{"compound": "BaCaNI", "space_group": "Pmm2, No. 25", "system": "at 2 GPa", "method": "LAK", "remark": "doubtful: the gap is so narrow that the bands may be crossed or inverted", "calculated smallest direct gap [eV]": 0.908}
{"compound": "silver niobium tungsten oxide AgNbWO6", "space_group": "R3, No. 146", "method": "SevenNet-0 (machine-learned potential)", "lowest optical phonon frequency at Γ (imaginary shown as negative) [cm-1]": 30.67}
{"compound": "NiPd2Zn intermetallic", "space_group": "P4/mmm, No. 123", "method": "r²SCAN", "remark": "doubtful", "total magnetic moment per atom [μ_B/atom]": 0.19}
{"compound": "HZO", "space_group": "R-3m, No. 166", "system": "at 6 GPa", "method": "PET-OMat-S (machine-learned potential)", "cell volume per atom [Å³/atom]": 10.8}
{"compound": "GaAlNAs", "space_group": "P3m1, No. 156", "method": "rev-vdW-DF2", "average DOS within approximately ±0.2 eV of the Fermi level [states/eV per atom]": 0.151, "mean carrier speed at the Fermi energy [10⁵ m/s]": 3.913}
{"compound": "CaIn2Si2", "space_group": "P4mm", "system": "-1% biaxial strain in the (001) plane", "method": "r²SCAN", "remark": "doubtful", "average DOS within approximately ±0.2 eV of the Fermi level [states/eV per atom]": 0.132}
{"compound": "PtNiAuZn intermetallic", "space_group": "F-43m, No. 216", "method": "PET-OMat-S (machine-learned potential)", "elastic tensor component C11 [GPa]": 140.7, "elastic tensor component C12 [GPa]": 176.4, "elastic tensor component C44 [GPa]": 87.23}
{"compound": "Si2GeO6", "space_group": "C2, No. 5", "system": "-1% biaxial strain in the (001) plane", "method": "vdW-DF2", "calculated band-gap energy [eV]": 4.01}